Simulation summary

Formula, Case, Functional, Remark, "Hf 4f7/2 core ionization energy (relative to the vacuum level of the surface with no adsorbate, calibrated using one experimental peak) [eV]"
monoclinic HfO2(-111) hydroxylated to 2.3 bridged and 2.3 terminal OH groups/nm², "surface Hf atom (bonded to 6 O, and to F of the adsorbate; 1.5 Å below the adsorbate-free surface's top heavy atom; one of 3 alike) beside the adsorbed product of the step O-H* + MoF6 → O-MoF5* + HF, coverage 0.76 × 10¹⁴ cm⁻²", HSE06 ΔSCF on r2SCAN+rVV10 geometries, "its lab check passed, but had no case like this; its calibration, in a metal, may not carry over; the product may have lower forms; less sure for a transition metal in a compound", 21.68